Crystal & Space group & System & Method & Density of states within about 0.4 eV of the Fermi energy [states/eV per atom] \\
\hline
LaPd2Sb2 & #129 & neutral Sb antisite on the Pd site (4-fold site), 30-atom simulation cell & DFT-PBEsol & 0.387 \\
AgCu2Sn & #63 & - & DFT-PBEsol & 0.283 \\